BaMgCu2 (P63/mmc)
functional: PET-MAD-S 1.6 (machine-learned potential)
formation energy from the elements: 0.0 eV atom⁻¹

La2In (Pnma)
functional: r2SCAN
remark: doubtful: it includes the strain energy of another functional's geometry
formation energy from the elements: -0.5 eV atom⁻¹